bare CoSi2(111), ending in a Si-Co-Si trilayer, surface Si atom (bonded to 3 Co and 3 Si, and to C of the adsorbate; level with the adsorbate-free surface's top heavy atom) beside reacted AlMe2(OiPr) (split into C4H10AlO (on Co and Si) and CH3 (on Si)), coverage 0.91 per nm² by r2SCAN+rVV10 (remark: other products may be lower) → shortest bond length Si-Co 2.32 Å, longest bond length Si-Co 2.33 Å, shortest bond length Si-Si 2.57 Å, longest bond length Si-Si 2.59 Å, bond length Si-C (to the adsorbate) 1.89 Å